Simulation summary

[PW6B95-D3(BJ)//ωB97X-D3(BJ)] an intermediate of the gas-phase ligand exchange MoF5 + AlI3 → MoF4I + AlFI2, doublet, with both the old and the new bonds (remark: not checked against measurements): enthalpy at 298 K with respect to the infinitely separated reactants = -141.6 kJ mol⁻¹